First-principles data

Task: estimate the TASK result for the InAlBP3 (010) surface [Imm2] (slab thickness = 9.2 Å).
Answer: electron affinity 4.80 eV

Task: estimate the LAK result for the (001) face of sodium gallium arsenide (NaGaAs) [C2/m] (slab thickness = 14.2 Å).
Answer: electron affinity 2.23 eV